Q: What does GGA-PBEsol give for Be4 S3 Te1 (P$\bar{4}$3m)?
A: The highest zone-centre vibration of the computed cell is 661.0 cm⁻¹ and the energy of mixing from BeTe and BeS in the F-43m structure is 84.34 meV/atom.

Q: What does GGA-PBEsol give for Al1 In1 P2 (P$\bar{4}$m2)?
A: The highest zone-centre vibration of the computed cell is 412.2 cm⁻¹ and the energy of mixing from InP and AlP in the F-43m structure is 10.75 meV/atom.

Task: estimate the revPBE result for Br1 F3 Rb4 (Pm$\bar{3}$m).
Answer: highest zone-centre vibration of the computed cell 177.3 cm⁻¹

Task: estimate the GGA-PBEsol result for Al1 In3 P4 (P$\bar{4}$3m).
Answer: highest zone-centre vibration of the computed cell 393.3 cm⁻¹ and energy of mixing from InP and AlP in the F-43m structure 7.447 meV/atom

Q: What does GGA-PBEsol give for Ba2 Cl1 F3 (Pn$\bar{3}$m)?
A: The highest zone-centre vibration of the computed cell is 264.4 cm⁻¹.

Q: What does GGA-PBEsol give for rock-salt HfN (Fm-3m)?
A: The highest zone-centre vibration of the computed cell is 512.1 cm⁻¹, the Poisson's ratio (Hill average) is 0.258, the longitudinal speed of sound in a polycrystal is 6.062 km/s, the transverse speed of sound in a polycrystal is 3.463 km/s and the elastic Debye temperature is 509.5 K.
Measurements on HfN (Fm-3m) find a Poisson's ratio of 0.25 (cubic) and a Debye temperature of 421 K (calorimetric).

Q: What does GGA-PBEsol give for In1 Nb3 (Fm$\bar{3}$m) (remark: doubtful: differences from other cells or methods may come from unequal k-meshes, smearings or other settings)?
A: The highest zone-centre vibration of the computed cell is 219.7 cm⁻¹.

Task: estimate the GGA-PBEsol result for cubic BAs (F-43m).
Answer: highest zone-centre vibration of the computed cell 728.5 cm⁻¹, Poisson's ratio (Hill average) 0.152, longitudinal speed of sound in a polycrystal 7.720 km/s, transverse speed of sound in a polycrystal 4.947 km/s and elastic Debye temperature 677.2 K
Experimentally, it has a Poisson's ratio of 0.22 (cubic) and a Debye temperature of 800 K (zincblende).